Relaxed structures from a DFT study of interstitial P in Al2SbAs (P-4m2)

They can include metastable forms and reference structures, such as a clean host or a free molecule. Learned potentials proposed many of the starting structures, and made any amorphous part.

A periodic cell (Al24As12PSb12, charge +1), relaxed in r2SCAN+rVV10 with forces of up to 0.18 eV/Å left:
49
Lattice="-4.1789 -8.3578 -5.9181 4.1789 -8.3578 5.9181 -8.3578 4.1789 5.9181" pbc="T T T"
As -6.255 -6.272 -2.943
Al -2.14 -8.394 -1.714
Al -2.143 -4.16 -1.733
Al -2.125 -12.498 -1.56
Al -6.213 -8.352 -1.584
Al -6.23 -4.194 -1.574
Sb -0.029 -12.487 0.02
Sb -8.323 -8.364 -0.012
Sb -4.121 -8.376 0.03
Sb -8.348 -4.201 -0.018
Sb -4.116 -4.202 0.014
Sb -0.012 -0.084 0.01
Sb -4.162 -12.507 0.082
P -1.084 -6.335 0.077
Al -0.047 -14.649 1.538
Al -0.075 -10.393 1.644
Al -8.364 -6.278 1.578
Al -4.107 -6.288 1.619
Al -0.047 -2.19 1.621
Al -8.396 -2.14 1.587
Al -4.139 -2.112 1.591
Al -4.211 -10.429 1.669
Al -0.203 -6.281 2.149
As 2.024 -10.386 2.924
As -10.487 -6.337 2.894
As -6.249 -6.312 2.906
As -10.503 -2.112 2.871
As -6.257 -2.109 2.889
As -6.326 -10.443 2.995
As -2.121 -10.419 3.032
As 2.062 -6.254 3.043
As -2.09 -2.119 3.006
As -2.287 -6.255 3.352
Al -6.135 -4.199 4.18
Al -6.129 -0.018 4.193
Al -6.279 -12.548 4.33
Al -6.3 -8.345 4.33
Al 2.066 -8.374 4.352
Al -2.143 -8.417 4.51
Al -2.124 -4.09 4.512
Sb -8.294 -4.356 5.635
Sb -8.296 0.072 5.655
Sb -4.271 -8.382 5.995
Sb 0.018 -8.354 5.981
Sb -4.252 -4.143 6.003
Al -4.216 -6.266 7.532
Al 0.011 -6.256 7.547
Al -4.233 -2.049 7.54
As -2.097 -6.249 8.854

A periodic cell (Al24As12PSb12, atomic moments summing to 0.5 μB), relaxed in r2SCAN+rVV10 with forces of up to 0.19 eV/Å left:
49
Lattice="-4.1789 -8.3578 -5.9181 4.1789 -8.3578 5.9181 -8.3578 4.1789 5.9181" pbc="T T T"
As -6.324 -6.271 -2.893
As -2.322 -6.264 -2.881
Al -2.041 -12.531 -1.604
Al -2.066 -8.373 -1.581
Al -2.133 -4.157 -1.553
Al -6.2 -8.369 -1.547
Al -6.272 -4.162 -1.542
Sb -8.5 -4.262 -0.136
Sb -4.11 -12.54 0.025
Sb -0.007 -0.014 -0.001
Sb -4.115 -8.356 0.05
Sb -8.266 -8.277 0.089
Sb -4.188 -4.137 0.119
Al -8.866 -2.139 1.432
Al -0.14 -14.641 1.601
Al -4.154 -10.457 1.613
Al 0.004 -10.446 1.572
Al 0.044 -6.277 1.602
Al 0.169 -2.11 1.57
Al -4.111 -6.286 1.653
Al -8.211 -6.201 1.659
Al -3.901 -2.045 1.738
As -6.824 -3.068 2.222
As -6.271 -10.492 2.919
As -2.063 -10.459 2.976
As 2.061 -10.452 2.971
As -6.169 -6.397 3.029
As -10.324 -6.261 2.963
As -2.018 -6.295 3.007
As -1.813 -2.1 3.014
P -5.426 -1.837 3.517
Al -6.374 -12.579 4.201
Al -6.258 -8.469 4.312
Al 2.079 -8.365 4.333
Al -6.205 -4.255 4.296
Al -2.051 -8.401 4.362
Al -2.01 -4.194 4.35
Al -6.17 0.191 4.411
Sb -8.336 -8.383 5.93
Sb -4.183 -8.387 5.911
Sb -8.306 -4.164 5.897
Sb -4.138 -4.206 5.924
Sb -8.33 -0.028 5.89
Sb 0.024 -8.382 5.98
Al -4.243 -6.311 7.496
Al -0.003 -6.264 7.53
Al -4.178 -2.083 7.484
As -2.14 -6.27 8.797
As -6.239 -2.094 8.887

A periodic cell (Al24As12PSb12, atomic moments summing to 0.5 μB), relaxed in r2SCAN+rVV10 with forces of up to 0.21 eV/Å left:
49
Lattice="-4.1789 -8.3578 -5.9181 4.1789 -8.3578 5.9181 -8.3578 4.1789 5.9181" pbc="T T T"
As -2.155 -6.288 -2.906
As -6.279 -6.098 -2.924
Al -2.032 -12.587 -1.588
Al -2.055 -8.413 -1.6
Al -6.292 -8.14 -1.611
Al -2.09 -4.177 -1.575
Al -6.288 -4.064 -1.594
Sb -4.191 -8.419 -0.056
Sb -8.37 -4.183 0.004
Sb -4.192 -4.178 -0.001
Sb -0.005 -4.222 0.037
Sb -4.097 -12.667 0.071
Sb -0.015 -0.092 0.098
Al -4.142 -6.312 1.517
Al -4.569 -2.06 1.47
Al -0.035 -14.658 1.627
Al -4.207 -10.505 1.557
Al 0.011 -10.497 1.588
Al -8.212 -6.291 1.566
Al 0.082 -6.345 1.578
Al -8.49 -2.107 1.603
Al 0.223 -2.213 1.705
As -2.516 -1.256 2.422
As -2.057 -6.416 2.835
As -2.104 -10.439 2.902
As -6.166 -6.313 2.935
As -6.259 -10.49 2.964
As 2.094 -10.47 2.965
As -10.208 -6.321 2.973
As -6.455 -2.11 3
P -1.128 -2.594 3.581
Al -2.159 -8.392 4.239
Al -6.254 -8.39 4.304
Al -6.251 -4.232 4.291
Al -6.306 -0.01 4.333
Al -6.303 -12.572 4.352
Al 2.088 -8.411 4.365
Al -1.999 -4.561 4.383
Sb -0.108 -8.315 5.832
Sb -8.314 -8.418 5.929
Sb -4.188 -8.387 5.915
Sb -8.317 -4.247 5.906
Sb -4.143 -4.198 5.866
Sb -4.18 -0.026 5.898
Al -4.194 -6.28 7.488
Al -4.136 -2.122 7.491
Al 0.007 -6.338 7.592
As -2.12 -6.292 8.886
As -6.21 -2.15 8.888

A periodic cell (Al24As12PSb12, charge -1), relaxed in r2SCAN+rVV10 with forces of up to 0.17 eV/Å left:
49
Lattice="-4.1789 -8.3578 -5.9181 4.1789 -8.3578 5.9181 -8.3578 4.1789 5.9181" pbc="T T T"
As -2.22 -10.458 -2.984
As -6.277 -6.272 -2.996
As -2.133 -6.273 -2.999
Al -2.106 -12.539 -1.617
Al -2.123 -8.366 -1.641
Al -6.277 -8.346 -1.592
Al -6.28 -4.193 -1.618
Al -2.147 -4.198 -1.608
Sb -4.155 -8.358 -0.001
Sb -0.039 -8.317 -0.022
Sb -8.384 -4.225 -0.027
Sb -4.228 -4.237 0.022
Sb -0.033 -4.173 -0.04
Al -0.023 -14.599 1.523
Al 0.01 -10.432 1.547
Al -8.632 -6.368 1.452
Al -8.425 -2.122 1.53
Al -4.162 -10.469 1.576
Al 0.052 -6.244 1.589
Al -4.202 -2.102 1.556
Al -0.108 -2.09 1.565
Al -4.233 -6.293 1.688
P -6.597 -7.138 2.191
As -6.337 -2.004 2.838
As -2.065 -10.459 2.934
As -2.005 -6.266 2.919
As -6.191 -10.546 3.009
As -2.15 -2.093 2.963
As -5.419 -5.892 3.811
Al -6.274 -8.363 4.191
Al -6.37 0.014 4.191
Al -6.277 -12.625 4.275
Al -2.08 -8.351 4.282
Al 2.099 -8.351 4.266
Al -2.12 -4.2 4.31
Al -6.24 -3.778 4.472
Sb -8.334 -8.318 5.846
Sb -4.302 -0.073 5.757
Sb -4.199 -8.413 5.857
Sb 0.014 -8.374 5.873
Sb -0.005 -4.19 5.893
Sb -4.119 -4.037 6.031
Al -4.217 -6.277 7.417
Al -0.008 -6.286 7.469
Al -4.06 -1.972 7.584
As -6.277 -6.282 8.845
As -2.123 -6.285 8.79
As -6.209 -2.069 8.846
Sb -4.188 -4.186 11.802

A periodic cell (Al24As12PSb12, charge +1), relaxed in r2SCAN+rVV10:
49
Lattice="-4.1789 -8.3578 -5.9181 4.1789 -8.3578 5.9181 -8.3578 4.1789 5.9181" pbc="T T T"
Sb -4.185 -8.3 -5.79
Al -4.061 -6.235 -4.028
As -6.289 -6.242 -2.873
As -2.065 -10.408 -2.802
P -2.091 -6.254 -2.595
Al -2.023 -12.591 -1.575
Al -6.305 -4.129 -1.566
Al -6.297 -8.345 -1.544
Al -2.058 -8.315 -1.417
Al -2.112 -4.197 -1.393
Sb -8.406 -8.314 0.02
Sb -4.207 -8.327 0.042
Sb 0.064 -8.371 0.111
Sb -8.417 -4.173 0.052
Sb -4.264 -4.146 0.094
Sb 0.013 -4.132 0.131
Al -4.123 -10.475 1.492
Al -4.199 -6.259 1.644
Al 0.089 -10.449 1.709
Al -8.416 -6.279 1.679
Al 0.014 -6.263 1.671
Al -4.214 -2.064 1.677
Al 0.043 -2.064 1.747
Al -8.505 -2.105 1.864
As -6.253 -10.455 2.709
As -2.083 -10.464 2.937
As -6.295 -6.251 2.976
As -2.1 -6.278 2.993
As -6.302 -2.076 3.042
As -2.104 -2.072 3.02
As 2.133 -10.494 3.098
Al -6.313 -12.464 4.204
Al -6.237 -8.43 4.19
Al -2.053 -8.395 4.301
Al -2.066 -4.189 4.34
Al 2.092 -8.333 4.362
Al -6.272 -4.187 4.351
Al -6.322 0.025 4.365
Sb -4.168 -4.256 5.915
Sb 0.055 -4.241 5.902
As -6.249 -10.465 5.981
Sb -8.28 -8.373 5.995
Sb -4.147 -8.439 5.955
Sb -0.004 -8.355 5.971
Al -4.207 -2.113 7.407
Al -4.215 -6.304 7.565
Al 0 -6.265 7.566
As -2.116 -6.281 8.892
As -6.212 -2.109 8.888

A periodic cell (Al48As24PSb24, atomic moments summing to 0.5 μB), relaxed in r2SCAN+rVV10:
97
Lattice="0 8.3578 11.8363 8.3578 -12.5367 0 8.3578 12.5367 0" pbc="T T T"
Sb 4.158 -0.022 0.041
Sb 8.349 12.521 0.019
Sb 8.406 -8.417 0.115
Al 4.61 2.159 1.405
Al 8.377 -6.244 1.61
Al 4.196 -2.128 1.61
Al 8.358 -2.094 1.577
Al 12.556 -2.065 1.581
Al 8.435 2.089 1.569
Al 12.46 2.097 1.57
Al 4.22 6.326 1.569
Al 8.37 6.259 1.579
Al 12.557 6.266 1.591
Al 8.337 10.409 1.582
Al 8.161 -10.555 1.716
As 2.623 2.955 2.494
As 10.483 -5.994 2.92
As 10.452 -1.992 2.926
As 10.456 6.214 2.943
As 10.442 10.242 2.912
As 6.275 -6.261 2.967
As 6.28 -2.108 2.963
As 6.44 2.087 3.001
As 10.444 2.106 2.971
As 14.436 2.08 2.996
As 6.287 6.282 2.956
As 6.265 10.446 2.973
P 1.187 1.63 3.58
Al 6.281 -4.186 4.341
Al 10.461 -4.004 4.334
Al 6.264 -0.027 4.321
Al 10.426 0.039 4.324
Al 6.301 4.2 4.324
Al 10.459 4.17 4.329
Al 14.619 4.181 4.321
Al 2.175 4.521 4.284
Al 10.458 8.243 4.343
Al 6.273 8.36 4.339
Al 14.585 -0.01 4.352
Al 10.341 12.162 4.391
Sb 0.063 4.206 5.835
Sb 8.376 -4.153 5.928
Sb 4.135 -0.013 5.874
Sb 8.343 -0.007 5.93
Sb 12.494 -0.015 5.944
Sb 4.212 4.195 5.922
Sb 8.375 4.177 5.932
Sb 12.541 4.184 5.932
Sb 8.366 8.339 5.931
Sb 4.182 8.378 5.935
Sb 12.548 8.353 5.935
Sb 8.279 12.427 6.02
Al 8.429 14.641 7.426
Al 8.381 -6.27 7.487
Al 8.357 -2.082 7.535
Al 4.169 2.073 7.486
Al 8.367 2.084 7.518
Al 12.531 2.087 7.512
Al 4.187 6.278 7.523
Al 8.366 6.258 7.521
Al 12.546 6.267 7.523
Al 4.178 10.446 7.546
Al 12.552 10.457 7.515
Al 8.321 10.367 7.603
As 6.328 14.685 8.775
As 6.276 -2.077 8.898
As 10.443 -2.083 8.903
As 6.271 2.061 8.867
As 10.443 2.073 8.902
As 2.095 6.283 8.888
As 6.275 6.263 8.878
As 10.452 6.26 8.878
As 14.65 6.285 8.855
As 6.241 10.413 8.937
As 10.461 10.436 8.887
As 10.461 14.635 8.862
Al 6.368 12.61 10.125
Al 2.092 4.183 10.233
Al 6.263 4.16 10.211
Al 10.446 4.174 10.241
Al 14.641 4.194 10.192
Al 10.456 8.341 10.236
Al 14.638 8.357 10.231
Al 10.478 12.542 10.224
Al 6.332 -0.004 10.282
Al 10.466 -0.015 10.287
Al 6.243 8.316 10.275
Al 2.077 8.374 10.258
Sb 4.316 12.646 11.721
Sb 4.187 4.171 11.821
Sb 8.342 4.171 11.818
Sb 12.561 4.219 11.8
Sb 8.361 8.353 11.827
Sb 12.543 8.369 11.821
Sb 8.386 12.538 11.813
Sb 12.562 12.546 11.825
Sb 8.347 16.695 11.811

A periodic cell (Al48As24PSb24, charge -1), relaxed in r2SCAN+rVV10:
97
Lattice="0 8.3578 11.8363 8.3578 -12.5367 0 8.3578 12.5367 0" pbc="T T T"
Sb 8.319 -8.396 0.041
Sb 0.035 0.018 0.049
Sb 4.209 -0.035 0.013
Sb 12.547 0.01 0.001
Al 4.607 2.144 1.404
Al 8.373 -6.262 1.591
Al 4.2 -2.118 1.609
Al 8.373 -2.096 1.578
Al 12.551 -2.077 1.593
Al 8.44 2.08 1.567
Al 12.491 2.103 1.589
Al 4.156 6.264 1.589
Al 8.355 6.259 1.576
Al 12.546 6.257 1.582
Al 8.355 10.429 1.591
Al 8.332 -10.486 1.74
As 2.5 2.952 2.092
As 10.455 -2.035 2.947
As 10.448 6.22 2.937
As 6.265 6.266 2.941
As 10.453 10.309 2.937
As 6.268 -6.271 2.952
As 10.44 -6.157 2.974
As 6.292 -2.113 2.959
As 6.443 2.074 2.992
As 10.457 2.096 2.968
As 14.511 2.093 2.956
As 6.273 10.447 2.969
P 1.267 1.76 3.688
Al 2.097 4.152 4.182
Al 6.283 -4.199 4.33
Al 10.437 -4.102 4.308
Al 6.289 -0.032 4.32
Al 10.447 0.019 4.332
Al 14.621 0.013 4.33
Al 6.271 4.186 4.316
Al 10.454 4.17 4.331
Al 14.616 4.172 4.322
Al 6.264 8.349 4.322
Al 10.453 8.269 4.324
Al 10.363 12.255 4.429
Sb 8.391 -8.279 5.863
Sb 8.368 -4.154 5.931
Sb 4.177 -0.027 5.892
Sb 8.363 -0.011 5.934
Sb 12.532 -0.018 5.933
Sb 4.144 4.152 5.852
Sb 8.359 4.17 5.913
Sb 12.539 4.187 5.933
Sb 8.361 8.333 5.912
Sb 12.544 8.336 5.915
Sb 4.168 8.359 5.911
Sb 8.282 12.431 6.029
Al 8.403 14.67 7.411
Al 8.348 -6.251 7.52
Al 8.362 -2.087 7.545
Al 4.174 2.088 7.467
Al 8.368 2.088 7.514
Al 12.533 2.086 7.513
Al 4.154 6.239 7.472
Al 8.364 6.249 7.507
Al 12.551 6.269 7.535
Al 4.177 10.43 7.533
Al 12.557 10.432 7.508
Al 8.319 10.362 7.587
As 6.257 2.089 8.838
As 6.258 6.237 8.834
As 10.455 14.635 8.838
As 6.325 14.691 8.781
As 6.269 -2.082 8.896
As 10.451 -2.092 8.904
As 10.445 2.072 8.894
As 2.09 6.281 8.882
As 10.449 6.262 8.875
As 14.636 6.299 8.905
As 6.245 10.404 8.922
As 10.459 10.435 8.873
Al 6.37 12.605 10.109
Al 6.277 0.028 10.233
Al 2.094 4.178 10.22
Al 6.262 4.165 10.213
Al 10.453 4.172 10.24
Al 14.63 4.186 10.225
Al 6.262 8.292 10.236
Al 10.471 8.347 10.234
Al 10.463 12.549 10.207
Al 10.444 -0.016 10.299
Al 2.104 8.367 10.268
Al 14.658 8.381 10.28
Sb 4.326 12.632 11.686
Sb 4.182 4.17 11.823
Sb 8.349 4.173 11.813
Sb 12.547 4.188 11.835
Sb 8.37 8.343 11.811
Sb 8.382 12.534 11.804
Sb 12.535 12.537 11.81
Sb 8.36 16.707 11.817

A periodic cell (Al48As24PSb24, charge +1), relaxed in r2SCAN+rVV10:
97
Lattice="0 8.3578 11.8363 8.3578 -12.5367 0 8.3578 12.5367 0" pbc="T T T"
Sb 8.195 -4.078 0.231
Sb 12.692 -4.086 0.216
Al 8.381 -10.403 1.571
Al 4.179 -2.067 1.562
Al 4.175 2.13 1.569
Al 8.361 2.121 1.591
Al 12.553 2.121 1.591
Al 8.362 6.288 1.59
Al 12.55 6.288 1.592
Al 8.377 10.47 1.559
Al 8.326 -6.276 1.702
Al 8.355 -1.94 1.719
Al 12.556 -1.948 1.711
Al 4.228 6.258 1.701
As 6.261 2.104 2.937
As 10.456 2.107 2.943
As 14.651 2.101 2.938
As 10.455 6.298 2.936
As 10.456 10.46 2.931
As 6.231 -6.283 3.012
As 10.455 -6.271 3.029
As 6.224 -2.073 2.971
As 10.456 -2.074 3.01
As 2.099 2.108 2.95
As 6.322 6.254 3.01
As 6.328 10.457 2.964
Al 6.271 -4.169 4.33
Al 2.1 0.013 4.303
Al 6.217 0.015 4.295
Al 10.456 0.036 4.327
Al 14.697 0.008 4.29
Al 6.276 4.164 4.33
Al 10.455 4.201 4.285
Al 14.633 4.163 4.329
Al 6.282 8.366 4.329
Al 10.454 8.381 4.299
Al 10.454 -4.179 4.365
Al 2.095 4.166 4.357
Sb 8.319 -0.061 5.838
Sb 12.595 -0.067 5.833
Sb 8.353 -4.171 5.929
Sb 4.17 0.012 5.924
Sb 4.194 4.175 5.928
Sb 8.374 4.191 5.886
Sb 12.537 4.191 5.886
Sb 4.198 8.365 5.926
Sb 8.375 8.396 5.902
Sb 12.535 8.398 5.9
Sb 8.388 12.548 5.923
Sb 8.356 16.713 5.93
Al 12.634 2.034 7.349
Al 8.289 2.04 7.355
Al 8.374 -6.266 7.509
Al 8.366 -2.082 7.519
Al 4.18 2.095 7.521
Al 4.182 6.271 7.508
Al 8.345 6.291 7.454
Al 12.569 6.294 7.452
Al 4.19 10.452 7.519
Al 8.372 10.463 7.522
Al 12.541 10.463 7.522
Al 8.383 14.631 7.52
As 10.465 1.885 8.499
As 6.3 2.079 8.849
As 10.457 6.306 8.804
As 6.26 14.61 8.845
As 6.276 -2.072 8.877
As 10.456 -2.066 8.873
As 2.099 6.271 8.879
As 6.289 6.293 8.854
As 14.622 6.293 8.852
As 10.456 10.44 8.891
As 6.279 10.463 8.878
As 10.459 14.628 8.891
Al 10.472 4.019 9.635
Al 14.596 4.181 10.147
Al 6.282 0.009 10.247
Al 10.456 0.054 10.208
Al 2.096 4.182 10.239
Al 6.308 4.185 10.154
Al 2.097 8.375 10.217
Al 6.271 8.375 10.236
Al 14.641 8.375 10.233
Al 6.271 12.543 10.248
Al 10.455 12.536 10.249
Al 10.458 8.361 10.27
P 10.437 3.182 11.714
Sb 8.373 -4.145 11.817
Sb 8.379 0.07 11.825
Sb 4.233 4.193 11.81
Sb 4.179 8.387 11.817
Sb 8.359 8.387 11.833
Sb 12.557 8.386 11.834
Sb 4.176 12.604 11.827
Sb 8.362 12.561 11.833
Sb 12.548 12.563 11.832
Sb 8.313 16.729 11.807

A periodic cell (Al48As24PSb24, charge +3), relaxed in r2SCAN+rVV10 with forces of up to 0.13 eV/Å left:
97
Lattice="0 8.3578 11.8363 8.3578 -12.5367 0 8.3578 12.5367 0" pbc="T T T"
Sb 8.322 -8.34 0.01
Sb 8.349 -0.005 0.002
Sb 12.533 -0.003 0.003
Sb 4.202 4.194 0.01
Sb 8.351 4.198 0.017
Sb 12.532 4.198 0.017
Al 8.369 -6.216 1.648
Al 8.351 -2.098 1.594
Al 12.527 -2.099 1.594
Al 8.377 2.091 1.589
Al 12.507 2.091 1.591
Al 8.348 6.296 1.605
Al 12.529 6.296 1.605
Al 8.254 -10.446 1.711
Al 4.153 -2.12 1.656
Al 4.275 2.09 1.723
Al 4.148 6.318 1.652
Al 8.367 10.416 1.652
P 2.084 2.098 2.881
As 6.266 -6.254 2.962
As 10.436 -6.26 2.996
As 6.268 -2.08 2.962
As 10.439 -2.093 2.953
As 6.34 2.083 3.03
As 10.44 2.089 2.971
As 14.549 2.085 3.024
As 6.252 6.282 2.963
As 10.438 6.282 2.954
As 6.253 10.455 2.959
As 10.438 10.46 2.99
Al 6.262 -4.163 4.335
Al 10.437 -4.149 4.346
Al 2.084 0.05 4.27
Al 10.442 -0.01 4.314
Al 2.081 4.147 4.276
Al 6.276 4.21 4.336
Al 10.439 4.192 4.313
Al 14.602 4.21 4.334
Al 10.437 8.346 4.339
Al 6.257 8.374 4.334
Al 6.282 -0.032 4.366
Al 14.602 -0.029 4.359
Sb 8.357 -4.162 5.941
Sb 4.155 0.028 5.886
Sb 8.386 -0.005 5.949
Sb 12.503 -0.006 5.947
Sb 4.165 4.145 5.878
Sb 8.359 4.206 5.912
Sb 12.521 4.207 5.912
Sb 4.162 8.377 5.938
Sb 8.347 8.361 5.914
Sb 12.529 8.363 5.912
Sb 8.368 12.569 5.884
Sb 8.355 16.679 5.877
Al 8.323 -6.295 7.459
Al 8.282 -2.085 7.545
Al 4.167 2.087 7.514
Al 8.316 2.118 7.485
Al 12.565 2.117 7.483
Al 4.196 6.245 7.458
Al 8.355 6.284 7.515
Al 12.523 6.287 7.513
Al 4.241 10.452 7.543
Al 8.405 10.466 7.468
Al 12.479 10.465 7.47
Al 8.356 14.625 7.515
As 10.441 2.22 8.795
As 2.081 6.14 8.781
As 6.204 -2.074 8.859
As 6.257 2.103 8.877
As 6.25 6.264 8.862
As 10.439 6.302 8.871
As 14.625 6.263 8.861
As 6.321 10.463 8.855
As 10.441 10.46 8.883
As 6.263 14.638 8.877
As 10.441 14.61 8.873
As 10.441 -2.087 8.967
Al 6.207 0 10.199
Al 10.438 0.231 10.177
Al 6.256 4.188 10.242
Al 10.438 4.246 10.247
Al 14.619 4.187 10.24
Al 2.081 8.13 10.16
Al 6.316 8.375 10.177
Al 10.441 8.373 10.231
Al 14.566 8.373 10.178
Al 6.318 12.535 10.197
Al 10.441 12.54 10.24
Al 2.079 4.128 10.252
As 2.096 10.442 11.731
Sb 4.171 4.205 11.833
Sb 8.347 4.172 11.826
Sb 12.53 4.167 11.827
Sb 16.682 8.349 11.832
Sb 4.201 8.351 11.832
Sb 8.344 16.739 11.833

A periodic cell (Al48As24PSb24, atomic moments summing to 0.5 μB), relaxed in r2SCAN+rVV10:
97
Lattice="0 8.3578 11.8363 8.3578 -12.5367 0 8.3578 12.5367 0" pbc="T T T"
Sb 8.35 12.516 0.008
Sb 8.396 -8.416 0.094
Sb 4.165 -0.007 0.052
Al 4.585 2.166 1.456
Al 8.371 -6.247 1.605
Al 4.198 -2.126 1.609
Al 8.367 -2.091 1.581
Al 12.55 -2.065 1.587
Al 8.435 2.092 1.579
Al 12.445 2.099 1.574
Al 4.207 6.324 1.575
Al 8.371 6.257 1.584
Al 12.547 6.262 1.59
Al 8.342 10.409 1.581
Al 8.13 -10.545 1.685
As 2.581 2.969 2.494
As 10.475 -5.981 2.922
As 10.456 -1.987 2.936
As 10.459 6.203 2.945
As 10.444 10.22 2.907
As 6.274 -6.263 2.957
As 6.287 -2.103 2.956
As 6.448 2.095 3.007
As 10.442 2.105 2.974
As 14.423 2.081 2.987
As 6.287 6.28 2.953
As 6.27 10.445 2.963
P 1.175 1.565 3.507
Al 6.281 -4.184 4.332
Al 10.459 -3.998 4.343
Al 6.281 -0.021 4.321
Al 10.436 0.043 4.338
Al 14.595 -0.009 4.345
Al 6.306 4.206 4.33
Al 10.462 4.165 4.34
Al 14.617 4.179 4.315
Al 2.174 4.547 4.298
Al 10.457 8.23 4.346
Al 6.275 8.362 4.333
Al 10.358 12.141 4.388
Sb 0.056 4.192 5.833
Sb 8.37 -4.159 5.924
Sb 4.15 -0.002 5.861
Sb 8.351 -0.01 5.935
Sb 12.515 -0.011 5.944
Sb 4.217 4.207 5.923
Sb 8.379 4.172 5.938
Sb 12.549 4.181 5.934
Sb 8.362 8.332 5.928
Sb 4.19 8.379 5.933
Sb 12.551 8.35 5.926
Sb 8.289 12.424 6.007
Al 8.417 14.634 7.434
Al 8.371 -6.276 7.489
Al 8.354 -2.091 7.54
Al 4.169 2.083 7.482
Al 8.364 2.08 7.525
Al 12.539 2.087 7.523
Al 4.191 6.287 7.531
Al 8.359 6.256 7.53
Al 12.545 6.267 7.525
Al 4.183 10.447 7.549
Al 12.549 10.462 7.502
Al 8.322 10.368 7.598
As 6.327 14.677 8.791
As 6.269 -2.076 8.891
As 10.447 -2.092 8.898
As 6.265 2.073 8.861
As 10.448 2.07 8.9
As 2.095 6.285 8.884
As 6.273 6.272 8.889
As 10.453 6.264 8.876
As 14.646 6.281 8.857
As 6.245 10.423 8.94
As 10.461 10.442 8.877
As 10.461 14.636 8.855
Al 6.362 12.605 10.148
Al 2.1 4.186 10.229
Al 6.266 4.166 10.22
Al 10.453 4.176 10.24
Al 14.644 4.191 10.203
Al 10.459 8.349 10.235
Al 14.634 8.359 10.233
Al 10.475 12.548 10.219
Al 6.32 0.004 10.274
Al 10.468 -0.021 10.284
Al 6.25 8.332 10.286
Al 2.087 8.375 10.265
Sb 4.301 12.635 11.734
Sb 4.189 4.168 11.821
Sb 8.352 4.173 11.815
Sb 12.563 4.217 11.805
Sb 8.37 8.358 11.829
Sb 12.543 8.369 11.821
Sb 8.394 12.536 11.813
Sb 12.556 12.543 11.819
Sb 8.358 16.693 11.81

A periodic cell (Al48As24PSb24, charge +2, atomic moments summing to 0.5 μB), relaxed in r2SCAN+rVV10:
97
Lattice="0 8.3578 11.8363 8.3578 -12.5367 0 8.3578 12.5367 0" pbc="T T T"
Sb 8.357 -12.522 0.018
Sb 8.364 -8.358 0.013
Sb 4.174 -4.152 0.002
Sb 8.36 -4.19 0.004
Sb 12.528 -4.194 0.002
Sb 4.171 0.01 0.013
Sb 8.348 0.003 0.013
Sb 12.54 -0.004 0.011
Sb 4.174 4.176 0.009
Sb 8.351 4.197 0.004
Sb 12.542 4.194 0.006
Al 8.384 -6.243 1.642
Al 4.141 -2.104 1.649
Al 8.353 -2.096 1.598
Al 12.536 -2.1 1.6
Al 8.36 2.103 1.596
Al 12.526 2.098 1.594
Al 4.145 6.29 1.643
Al 8.358 6.293 1.595
Al 12.53 6.289 1.596
Al 8.388 10.436 1.645
Al 8.373 -10.435 1.773
Al 4.156 2.098 1.778
As 6.267 -6.272 2.948
As 6.263 6.263 2.948
As 10.443 -6.295 3.009
As 6.258 -2.073 2.954
As 10.444 -2.082 2.957
As 6.293 2.099 3.004
As 10.443 2.103 2.96
As 14.592 2.102 3.001
As 10.443 6.279 2.959
As 6.272 10.464 2.955
As 10.442 10.485 3.017
P 2.084 2.1 3.102
Al 6.253 -4.176 4.303
Al 10.446 -4.166 4.324
Al 6.263 -0.005 4.341
Al 10.444 0.01 4.311
Al 14.623 -0.002 4.337
Al 6.272 4.203 4.342
Al 10.442 4.193 4.326
Al 14.611 4.203 4.341
Al 6.275 8.36 4.302
Al 10.444 8.355 4.338
Al 2.085 0.044 4.38
Al 2.083 4.155 4.384
Sb 8.344 -4.195 5.891
Sb 4.186 0.022 5.938
Sb 8.361 0.029 5.907
Sb 12.529 0.033 5.906
Sb 4.191 4.167 5.936
Sb 8.358 4.211 5.923
Sb 12.526 4.21 5.924
Sb 16.693 4.169 5.934
Sb 4.188 8.344 5.895
Sb 8.347 8.352 5.913
Sb 12.54 8.355 5.915
Sb 8.342 12.553 5.937
Al 8.305 -2.087 7.438
Al 4.227 10.455 7.439
Al 8.327 -6.267 7.501
Al 4.186 2.093 7.545
Al 8.336 2.117 7.496
Al 12.556 2.117 7.498
Al 4.197 6.269 7.502
Al 8.353 6.285 7.531
Al 12.53 6.286 7.531
Al 8.38 10.444 7.498
Al 12.513 10.449 7.499
Al 8.346 14.629 7.54
As 10.443 -2.085 8.736
As 6.259 -2.08 8.846
As 10.445 2.164 8.825
As 2.082 6.21 8.824
As 6.275 10.455 8.843
As 6.28 2.095 8.902
As 6.258 6.282 8.898
As 10.442 6.292 8.889
As 14.624 6.284 8.899
As 10.446 10.452 8.883
As 6.254 14.63 8.902
As 10.443 14.622 8.885
Al 10.445 0.069 10.107
Al 2.081 8.3 10.107
Al 6.247 -0.02 10.216
Al 2.087 4.162 10.247
Al 10.443 4.212 10.246
Al 6.289 8.397 10.214
Al 10.442 8.371 10.247
Al 14.6 8.397 10.215
Al 6.29 12.515 10.212
Al 10.447 12.538 10.241
Al 6.267 4.189 10.258
Al 14.619 4.189 10.256
As 2.102 10.444 11.818
Sb 8.358 16.746 11.835
